Task: estimate the r²SCAN result for Y2Co2In (P4/mbm) (remark: doubtful: it relaxed to a cell whose proportions differ from the given one's by over 8%).
Answer: electronic DOS in a window of about ±0.4 eV centered on the Fermi energy 0.778 states/eV per atom, spin polarization P close to the Fermi level -32.10 %, Voigt–Reuss–Hill shear modulus 37.27 GPa, aggregate Young's modulus Y (VRH) 95.57 GPa, elastic tensor component C11 105.1 GPa and elastic tensor component C12 47.62 GPa

Task: estimate the HSE result for a LiZrRhPb(110) slab (F-43m, No. 216) (13.7 Å thick film).
Answer: E_vac − E_CBM 3.0 eV

Q: What does RPA@r2SCAN give for CoNi3B4 (Cm, No. 8)?
A: The formation energy referenced to the Cmcm phases of CoB and NiB is -3.675 meV per atom.

Q: What does r²SCAN give for Ra2IBr7 (P1, No. 1)?
A: The average Br nearest-neighbor distance is 2.822 angstrom.